First-principles data

Formula  Case  Functional  Result
transition state of the gas-phase protolysis InCp + N2H4 → In(NH2NH) + CpH  reaction path with 2S+1 = 1  ωB97X-D3(BJ)  In-C distance (breaking bond) 2.92 Å; In-C Mayer bond order (breaking bond) 0.39; H-N distance (breaking bond) 1.50 Å; H-N Mayer bond order (breaking bond) 0.27; In-N distance (forming bond) 2.20 Å; In-N Mayer bond order (forming bond) 0.62
transition state of the gas-phase ligand exchange Ni(CH2CHCH2)Cp + In(CH3)3 → Ni(CH3)Cp + In(CH2CHCH2)(CH3)2  reaction path with 2S+1 = 1  ωB97X-D3(BJ)  In-C distance (forming bond) 2.29 Å; In-C Mayer bond order (forming bond) 0.66